DFT results

Formula; System; Theory; Remark; Result
isolated neutral S–Br atom pair; lowest electronic state found, relative to the separate atoms; scalar-relativistic ωB97M-V; not checked against measurements; "pair potential V(r) at r = 1.8 Å -0.962 eV; pair potential V(r) at r = 2 Å -2.448 eV"
isolated neutral Ar–Sn atom pair; lowest electronic state found, relative to the separate atoms; scalar-relativistic MP2; not checked against measurements; "pair potential V(r) at r = 1.2 Å 71.71 eV; pair potential V(r) at r = 1.3 Å 49.65 eV; pair potential V(r) at r = 1.4 Å 34.24 eV; pair potential V(r) at r = 1.5 Å 23.55 eV; pair potential V(r) at r = 1.6 Å 16.18 eV; pair potential V(r) at r = 1.8 Å 7.658 eV"
isolated Ta⁰–Ta⁰ atom pair; lowest electronic state found, relative to the separate atoms; scalar-relativistic ωB97M-V; "not checked against measurements; lacks spin-orbit coupling, which matters here"; "pair potential V(r) at r = 1.8 Å 1.098 eV; pair potential V(r) at r = 2 Å -1.575 eV"
isolated neutral Mn–Re atom pair; lowest electronic state found, relative to the separate atoms; scalar-relativistic r2SCAN; not checked against measurements; "pair potential V(r) at r = 0.7 Å 686.0 eV; pair potential V(r) at r = 0.8 Å 380.9 eV; pair potential V(r) at r = 0.9 Å 217.3 eV"
an isolated pair of neutral Sn and Pt atoms; lowest electronic state found, relative to the separate atoms; scalar-relativistic MP2; "not checked against measurements; lacks spin-orbit coupling, which matters here"; "pair potential V(r) at r = 1.1 Å 201.3 eV; pair potential V(r) at r = 1.2 Å 129.6 eV; pair potential V(r) at r = 1.3 Å 83.13 eV; pair potential V(r) at r = 1.4 Å 51.87 eV; pair potential V(r) at r = 1.5 Å 30.93 eV; pair potential V(r) at r = 1.6 Å 17.30 eV"
isolated neutral B–Au atom pair; lowest electronic state found, relative to the separate atoms; scalar-relativistic Hartree-Fock; not checked against measurements; "pair potential V(r) at r = 0.2 Å 6265.5 eV; pair potential V(r) at r = 0.25 Å 3860.2 eV; pair potential V(r) at r = 0.3 Å 2539.1 eV; pair potential V(r) at r = 0.35 Å 1724.6 eV; pair potential V(r) at r = 0.4 Å 1202.1 eV; pair potential V(r) at r = 0.45 Å 861.6 eV"
an isolated pair of neutral He and Sr atoms; lowest electronic state found, relative to the separate atoms; scalar-relativistic ωB97M-V; not checked against measurements; "pair potential V(r) at r = 2.2 Å 0.648 eV; pair potential V(r) at r = 2.4 Å 0.455 eV; pair potential V(r) at r = 2.6 Å 0.330 eV; pair potential V(r) at r = 2.8 Å 0.238 eV; pair potential V(r) at r = 3 Å 0.168 eV; pair potential V(r) at r = 3.25 Å 0.104 eV"
isolated neutral O–Sr atom pair; lowest electronic state found, relative to the separate atoms; scalar-relativistic r2SCAN; not checked against measurements; "pair potential V(r) at r = 1 Å 41.93 eV; pair potential V(r) at r = 1.1 Å 23.61 eV; pair potential V(r) at r = 1.2 Å 12.71 eV; pair potential V(r) at r = 1.3 Å 5.961 eV; pair potential V(r) at r = 1.4 Å 1.605 eV; pair potential V(r) at r = 1.5 Å -1.244 eV"